Simulation summary

1. Ba3Mg3Pd3Zn2Cd (space group Cm): r2SCAN calculated electronic band gap 0.0 eV
2. Zn3HgSe4 (space group Amm2): r2SCANh (remark: doubtful: it includes the strain energy of another functional's geometry) enthalpy of mixing ΔH_mix from the P42/mnm end members HgSe and ZnSe 20.36 meV/atom
3. AgInMg2Se4 (space group I-42m), at 4 GPa: r2SCAN cell length a 5.961 Å, unit-cell parameter c 11.41 Å, density 4.809 g/cc, ⟨d_NN⟩ 2.530 Å, shortest In–neighbor distance in the first coordination shell 2.554 Å, longest In bond length in the first coordination shell 2.554 Å
4. O4PtRu (space group Cmmm): SevenNet-0 (machine-learned potential) V/N 11 A^3/atom
5. VPt (space group P4/nmm): PBEsol+DMFT calculated electronic band gap 0.0 eV
6. Co4IrSc (space group F-43m): r2SCAN-L magnetic moment per atom 1.1 Bohr magnetons per atom
7. Ac2SeSBr2 (space group P-4m2), +1% biaxial strain in the (001) plane: r2SCAN wavenumber of the lowest-lying optical phonon at the Brillouin zone centre (negative if imaginary) 52.35 cm⁻¹, one-third of the trace of the high-frequency dielectric tensor 4.528, n_∞ (orientational average) 2.128, birefringence (n_e − n_o) -0.109
8. Al3Hf (space group Pm-3m), at 12 GPa: LDA V/N 15 A^3/atom